Relaxed structures from a DFT study of these cases:
- bulk polar (Pca21) Hf0.5Zr0.5O2; ordered alloy, stress-free
- bulk fcc Ag; stress-free
- a shorted capacitor of polar (Pca21) Hf0.5Zr0.5O2 (001) between Ag(111) electrodes; 8 cation planes thick, ordered alloy, fcc Ag strained to fit the film, abrupt single-domain model

They can include metastable forms, forms that only their symmetry keeps from distorting, and reference structures, such as a clean host or a free molecule. Many lattices were held, and may come from another functional. Learned potentials proposed many of the starting structures, and made any amorphous part.

A periodic stack of film and electrode (50 Ag, 24 Hf, 96 O and 24 Zr atoms), relaxed in r2SCAN+rVV10 with its third lattice vector free:
194
Lattice="5.2453 0 0 0.0046 15.1053 0 2.2356 7.1488 32.2729" pbc="T T T"
Zr 2.425 2.432 0.04
Hf 5.054 5.12 0.064
O 0.612 1.53 0.446
O 3.249 6.016 0.415
O 3.277 10.968 0.529
O 0.724 6.773 0.627
O 0.645 11.675 0.606
O 3.362 0.805 0.662
O 3.968 3.575 1.032
O 1.322 3.989 1.038
O 3.993 8.628 1.234
O 1.361 14.041 1.242
O 1.34 9.087 1.274
O 3.988 13.573 1.278
Hf 5.334 2.581 2.343
Zr 2.712 5.012 2.339
Hf 0.181 7.689 2.485
Zr 2.795 10.041 2.475
Hf 0.183 12.642 2.479
Zr 2.808 14.996 2.512
O 1.895 1.667 2.971
O 4.537 5.923 2.979
O 1.91 6.676 3.133
O 1.954 11.742 3.145
O 4.543 0.922 3.167
O 4.577 10.954 3.158
O 3.794 3.607 3.58
O 1.149 3.968 3.587
O 3.867 8.608 3.731
O 1.227 14.069 3.742
O 1.238 9.046 3.753
O 3.887 13.631 3.762
Zr 2.428 2.608 4.89
Hf 5.049 4.952 4.882
Zr 2.433 7.665 5.005
Hf 5.061 9.976 5.014
Zr 2.442 12.684 5.031
Hf 5.064 15.002 5.002
O 0.67 1.629 5.61
O 3.294 5.91 5.561
O 0.636 6.667 5.606
O 3.286 10.94 5.643
O 3.273 15.983 5.593
O 0.654 11.707 5.667
O 4.008 3.57 6.138
O 1.361 3.994 6.141
O 3.991 8.606 6.256
O 1.347 9.027 6.262
O 3.999 13.65 6.274
O 1.351 14.065 6.261
Hf 5.396 2.627 7.436
Zr 2.771 4.969 7.436
Hf 5.398 7.659 7.506
Zr 2.777 9.997 7.538
Hf 5.403 12.689 7.531
Zr 2.779 15.034 7.514
O 4.551 5.928 8.117
O 1.937 6.703 8.094
O 1.944 11.751 8.138
O 1.924 16.774 8.111
O 4.566 10.961 8.167
O 4.559 16.021 8.155
O 3.85 3.583 8.687
O 1.204 4.003 8.697
O 3.863 8.604 8.771
O 1.211 9.035 8.775
O 3.862 13.659 8.788
O 1.222 14.079 8.774
Zr 2.443 2.623 9.968
Hf 5.051 4.963 9.965
Zr 2.419 7.659 10.034
Hf 5.043 9.982 10.048
Hf 5.064 15.007 10.026
Zr 2.435 12.67 10.054
O 3.259 5.886 10.592
O 5.866 6.693 10.612
O 3.242 10.902 10.607
O 5.86 11.753 10.627
O 5.918 16.748 10.641
O 3.296 16 10.675
O 3.993 3.577 11.231
O 1.363 3.994 11.241
O 3.964 8.586 11.291
O 1.326 9.044 11.297
O 4.005 13.645 11.316
O 1.351 14.087 11.298
Hf 5.403 17.73 12.445
Zr 2.786 5.002 12.499
Hf 5.391 7.657 12.532
Zr 2.81 15.017 12.543
Zr 2.781 9.984 12.579
Hf 5.426 12.647 12.55
O 1.984 6.773 13
O 4.645 10.84 12.993
O 2.029 11.835 12.985
O 4.609 5.848 13.052
O 4.645 15.974 13.158
O 1.922 16.779 13.183
O 3.907 3.529 13.779
O 1.179 3.997 13.786
O 3.89 8.532 13.815
O 1.226 9.037 13.822
O 3.907 13.622 13.85
O 1.31 14.102 13.82
Zr 2.417 17.824 14.933
Hf 4.979 4.989 15.029
Zr 2.385 7.61 15.01
Hf 5.001 9.978 15.02
Zr 2.398 12.577 15.036
Hf 5.084 14.933 14.996
O 3.057 10.677 15.147
O 5.668 11.91 15.181
O 3.035 5.654 15.252
O 5.711 6.836 15.279
O 3.417 16.052 15.423
O 6.289 16.534 16.094
O 1.241 3.962 16.338
O 3.853 8.488 16.355
O 1.22 9.057 16.368
O 3.891 13.697 16.397
O 1.228 14.034 16.355
O 3.861 18.53 16.397
O 4.622 10.745 17.238
O 2.022 11.84 17.247
Zr 2.662 15.285 17.178
O 4.637 5.662 17.306
Hf 5.354 7.501 17.343
Hf 5.373 12.542 17.337
Zr 2.718 5.024 17.415
O 2.008 6.847 17.439
Zr 2.751 10.017 17.385
Hf 5.33 17.69 17.496
O 4.347 16.057 17.927
Ag 1.508 15.983 19.717
Ag 4.218 14.19 19.755
Ag 6.516 19.066 19.837
Ag 4.249 8.529 19.921
Ag 1.603 13.017 19.899
Ag 3.739 17.9 19.877
Ag 4.199 5.605 20.021
Ag 1.632 7.047 20.015
Ag 1.591 9.935 20.049
Ag 4.249 11.43 20.023
O 4.81 16.15 20.923
Ag 5.936 5.559 22.249
Ag 3.251 13.009 22.23
Ag 5.877 14.432 22.224
Ag 5.905 17.683 22.243
Ag 3.308 7.055 22.278
Ag 5.9 8.523 22.305
Ag 3.328 10.018 22.295
Ag 5.952 11.5 22.272
Ag 3.034 16.003 22.252
Ag 3.2 19.21 22.264
Ag 5.005 7.053 24.545
Ag 2.4 8.556 24.537
Ag 4.984 13.025 24.508
Ag 2.339 14.498 24.499
Ag 4.97 16.074 24.456
Ag 2.395 17.63 24.466
Ag 5.026 19.157 24.472
Ag 2.384 5.551 24.556
Ag 5.024 10.039 24.566
Ag 2.391 11.544 24.563
Ag 4.143 14.576 26.723
Ag 6.749 16.085 26.695
Ag 4.186 17.646 26.719
Ag 6.777 7.016 26.786
Ag 4.121 8.535 26.836
Ag 6.731 10.048 26.83
Ag 4.123 11.54 26.825
Ag 6.737 13.054 26.812
Ag 6.789 19.039 26.766
Ag 4.152 20.615 26.764
Ag 3.256 16.149 28.863
Ag 5.909 20.494 28.924
Ag 3.314 7.022 29.024
Ag 5.978 8.361 29.035
Ag 3.363 13.267 29.022
Ag 5.927 14.612 28.993
Ag 3.27 19.078 29.044
Ag 3.126 9.985 29.058
Ag 5.782 11.671 29.062
Ag 5.888 17.615 29.07
O 4.995 9.856 30.468
O 2.372 11.87 30.509
O 6.042 15.971 30.929
O 3.408 16.206 31.039
O 3.307 20.918 30.964
O 5.922 20.991 31.054
Zr 4.699 15.092 32.143
Hf 7.306 17.047 32.245
Zr 4.672 19.928 32.208
Hf 7.307 21.899 32.208
